First-principles data

Mo<sub>4</sub>N<sub>3</sub> [I4/mmm]; PBEsol; density of states within about 0.2 eV of the Fermi level: 0.889 states/eV per atom
Co<sub>2</sub>Pt [Cm]; LDA; density of states within about 0.2 eV of the Fermi level: 0.879 states/eV per atom; spin polarisation near the Fermi level: -57.09 %; largest spin moment on one atom: 1.731 μB
MgSn<sub>3</sub>N [Pm-3m]; TPSS; density of states within about 0.2 eV of the Fermi level: 0.886 states/eV per atom
HfPd<sub>4</sub>Zn [F-43m]; PBEsol; density of states within about 0.2 eV of the Fermi level: 0.575 states/eV per atom; shear modulus (Hill average): 60.49 GPa; Young's modulus (Hill average): 163.0 GPa; elastic constant C11: 233.9 GPa; elastic constant C12: 149.7 GPa; elastic constant C44: 77.15 GPa
BaIrPb [P4/nmm]; HSE06; density of states within about 0.2 eV of the Fermi level: 0.491 states/eV per atom
BaSrPt<sub>2</sub>Zn<sub>3</sub> [Cm], on the lattice of BaSrPt2Al3; HSE06; density of states within about 0.2 eV of the Fermi level: 0.441 states/eV per atom
Sr<sub>2</sub>In<sub>6</sub>Si [P-3m1]; r2SCAN; density of states within about 0.2 eV of the Fermi level: 0.416 states/eV per atom
manganese aluminum [P4/mmm], +3% uniaxial strain along [110], other dimensions held; PBEsol+SOC; density of states within about 0.2 eV of the Fermi level: 0.557 states/eV per atom; largest spin moment on one atom: 2.307 μB; largest orbital moment on one atom, in size: 0.031 μB [expt.: unstrained MnAl (τ, P4/mmm): ordered moment = 1.94 μB (for Mn)]
A15 Nb3Sn [Pm-3n], +1.6% uniaxial strain along [001]; HSE06; density of states within about 0.2 eV of the Fermi level: 0.832 states/eV per atom; energy relative to the unstrained cell: -6.297 meV/atom; uniaxial stress, positive in tension: 0.292 GPa
ordered Ti<sub>0.75</sub>Zr<sub>0.25</sub>C [Cmmm], on the lattice of Ti3VC4; PBEsol; density of states within about 0.2 eV of the Fermi level: 0.146 states/eV per atom
NiCoSn<sub>4</sub> [I422]; MVS; density of states within about 0.2 eV of the Fermi level: 0.367 states/eV per atom
TaAsTe [P4/nmm]; HSE06; density of states within about 0.2 eV of the Fermi level: 0.428 states/eV per atom
SnTaNbTe<sub>6</sub> [Cm]; rev-vdW-DF2 (remark: doubtful); density of states within about 0.2 eV of the Fermi level: 0.423 states/eV per atom
Nb<sub>4</sub>MoIr<sub>3</sub> [I4/mmm]; MVS; density of states within about 0.2 eV of the Fermi level: 1.015 states/eV per atom
CePtPO [P4/nmm], at 16 GPa; PBEsol; density of states within about 0.2 eV of the Fermi level: 0.825 states/eV per atom
RhCu<sub>3</sub> [I4/mmm]; AM05; density of states within about 0.2 eV of the Fermi level: 0.697 states/eV per atom; mean Fermi velocity: 2.199 10⁵ m/s
PuNTe [P4/nmm]; LDA; density of states within about 0.2 eV of the Fermi level: 1.871 states/eV per atom; spin polarisation near the Fermi level: 79.45 %; largest spin moment on one atom: 3.323 μB
La<sub>4</sub>Rh<sub>2</sub>Cu<sub>3</sub>Au [Cm], +2% biaxial strain in the (001) plane, other dimensions held; r2SCAN; density of states within about 0.2 eV of the Fermi level: 0.585 states/eV per atom
LiIr<sub>2</sub>CuO<sub>6</sub> [R3]; PBEsol; density of states within about 0.2 eV of the Fermi level: 0.560 states/eV per atom
FeNiAs [P-62m], spins up-up-down; optB86b-vdW; density of states within about 0.2 eV of the Fermi level: 0.818 states/eV per atom; spin polarisation near the Fermi level: -15.85 %; largest spin moment on one atom: 2.084 μB; energy relative to the parallel start: 15.15 meV per Fe atom
Ti<sub>2</sub>CoAu [P4/mmm]; optB88-vdW; density of states within about 0.2 eV of the Fermi level: 1.269 states/eV per atom; mean Fermi velocity: 2.515 10⁵ m/s; spin polarisation near the Fermi level: 16.59 %; largest spin moment on one atom: 0.584 μB
ordered Ta<sub>0.1</sub>Nb<sub>0.9</sub> [P4/mmm]; MS-B86bl; density of states within about 0.2 eV of the Fermi level: 1.587 states/eV per atom
ordered SnS<sub>0.5</sub>Se<sub>1.5</sub> [P3m1], on the lattice of Mo2SSe3; rev-vdW-DF2; density of states within about 0.2 eV of the Fermi level: 0.550 states/eV per atom
Ba<sub>4</sub>SiF<sub>4</sub> [C2/m]; r2SCAN; density of states within about 0.2 eV of the Fermi level: 0.248 states/eV per atom